Calculated properties

- clean (0001) surface of ruthenium, reaction MeSH → CH3S* + H* (MeSH = methanethiol), 1.01 nm² periodic slab model: r²SCAN+rVV10 net Bader charge of the reacting S atom at the TS -0.13 e, net Bader charge of the reacting H atom at the TS -0.03 e
- amorphous HfO₂ with 6.7×10¹⁴ OH/cm², reaction [C4H9S]* + Ru(tmm)(CO)3 → [C4H9S]Ru(tmm)(CO)2* + CO (Ru(tmm)(CO)3 = tricarbonyl(trimethylenemethane)ruthenium) at a full inhibitor layer of butanethiol (bound by BuSH + OH* → C4H9S* + H2O; 3.3 per nm²), 1.19 nm² periodic slab model: r²SCAN+rVV10 (remark: an unconfirmed saddle; one patch of a glass that a learned potential made) net Bader charge of the reacting S atom at the TS -0.59 e, net Bader charge of the reacting Ru atom at the TS 0.86 e, net Bader charge of the reacting C atom at the TS 1.09 e